Simulation summary

When Zr3GeAs2 [No. 71] is calculated with r²SCAN, the mean interband ε2 from 800 to 2500 nm is 11.

We ran r²SCAN on Li7Sn3 [No. 11] and found that its mean interband ε2 from 800 to 2500 nm is 16.

When LaYIn6 [No. 123] is calculated with r²SCAN, the mean interband ε2 from 800 to 2500 nm is 37.

When TiNb5C5 [C2/m] is calculated with r²SCAN, the mean interband ε2 from 800 to 2500 nm is 34.

When Cu2AuGeSe4 [No. 121] is calculated with r²SCAN, the mean interband ε2 from 800 to 2500 nm is 7.8.

When Ti2Si2AsSe [No. 99] is calculated with r²SCAN, the mean interband ε2 from 800 to 2500 nm is 21.

We ran r²SCAN on Zr4MnZn3 [No. 123] and found that its mean interband ε2 from 800 to 2500 nm is 34.

When Rh2IrSn4 [No. 12] is calculated with r²SCAN, the mean interband ε2 from 800 to 2500 nm is 21.

We ran r²SCAN on VCoNi2 [No. 119] and found that its mean interband ε2 from 800 to 2500 nm is 41.

When Ba2Ag5Au12 [No. 166] is calculated with r²SCAN, the mean interband ε2 from 800 to 2500 nm is 39.

When AgAu4Ga [No. 74] is calculated with r²SCAN, the mean interband ε2 from 800 to 2500 nm is 43.

When LaMnCuC [No. 129] is calculated with r²SCAN, the mean interband ε2 from 800 to 2500 nm is 35.

When SrPd2Ag2Al [No. 65] is calculated with r²SCAN, the mean interband ε2 from 800 to 2500 nm is 22.

When Sc2MgInC [No. 123] is calculated with r²SCAN, the mean interband ε2 from 800 to 2500 nm is 18.

We ran r²SCAN on CaAg2Sn2 [No. 12] and found that its mean interband ε2 from 800 to 2500 nm is 17.

When Mn6Zn2CN [No. 123] is calculated with r²SCAN, the mean interband ε2 from 800 to 2500 nm is 24.

When RbPTeSe3 [No. 12] is calculated with r2SCAN+rVV10, the mean interband ε2 from 800 to 2500 nm is 2.6.

We ran r²SCAN on Am [No. 194] and found that its mean interband ε2 from 800 to 2500 nm is 36.

We ran r²SCAN on ZrPdZn2 [No. 216] and found that its mean interband ε2 from 800 to 2500 nm is 32.

When ScHf5Zr2 [No. 42] is calculated with r²SCAN, the mean interband ε2 from 800 to 2500 nm is 37.

When ZrCrAs2 [No. 164] is calculated with r²SCAN, the mean interband ε2 from 800 to 2500 nm is 29.

When Pr3Pt2 [R-3] is calculated with r²SCAN, the mean interband ε2 from 800 to 2500 nm is 44.

When HfNbMn [I4mm] is calculated with r²SCAN, the mean interband ε2 from 800 to 2500 nm is 28.

When LaMnGa3 [No. 119] is calculated with r²SCAN, the mean interband ε2 from 800 to 2500 nm is 29.

We ran r²SCAN on LaHgGe [No. 12] and found that its mean interband ε2 from 800 to 2500 nm is 31.

We ran r²SCAN on Sc2Ir3Al9 [No. 63] and found that its mean interband ε2 from 800 to 2500 nm is 18.

When Ti3Co2Ag [P4/mmm] is calculated with r²SCAN, the mean interband ε2 from 800 to 2500 nm is 36.

When Zr3C2 [No. 70] is calculated with r²SCAN, the mean interband ε2 from 800 to 2500 nm is 26.

When Y2Ru3IrGe4 [No. 115] is calculated with r²SCAN, the mean interband ε2 from 800 to 2500 nm is 19.

When Pd9PtSb2 [No. 123] is calculated with r²SCAN, the mean interband ε2 from 800 to 2500 nm is 61.

When TiRh2Pt5 [No. 55] is calculated with r²SCAN, the mean interband ε2 from 800 to 2500 nm is 83.

When Ti2W2Mn [No. 139] is calculated with r²SCAN, the mean interband ε2 from 800 to 2500 nm is 36.